First-principles data

Task: estimate the r2SCAN meta-GGA result for NaS2Sn (R-3m).
Answer: Sn 5s projected DOS at the Fermi level (states/eV per Sn atom) 0.79, Sn 5p projected DOS at the Fermi level (states/eV per Sn atom) 0.029 and S 3p projected DOS at the Fermi level (states/eV per S atom) 0.67

Task: estimate the r2SCAN+rVV10 result for As8Te3 (R-3m).
Answer: As 4s projected DOS at the Fermi level (states/eV per As atom) 0.012, As 4p projected DOS at the Fermi level (states/eV per As atom) 0.068, Te 5s projected DOS at the Fermi level (states/eV per Te atom) 0.010 and Te 5p projected DOS at the Fermi level (states/eV per Te atom) 0.044

Q: What does r2SCAN meta-GGA give for CuPtRhZr (Pmmm)?
A: The Zr 4d projected DOS at the Fermi level (states/eV per Zr atom) is 0.29, the Rh 4d projected DOS at the Fermi level (states/eV per Rh atom) is 0.067, the Pt 5d projected DOS at the Fermi level (states/eV per Pt atom) is 0.058 and the Cu 3d projected DOS at the Fermi level (states/eV per Cu atom) is 0.084.

Task: estimate the r2SCAN meta-GGA result for ordered Sr0.5Ca0.5Zn2 (F-43m).
Answer: Sr 4d projected DOS at the Fermi level (states/eV per Sr atom) 0.92, Ca 3d projected DOS at the Fermi level (states/eV per Ca atom) 0.82 and Zn 3d projected DOS at the Fermi level (states/eV per Zn atom) 0.009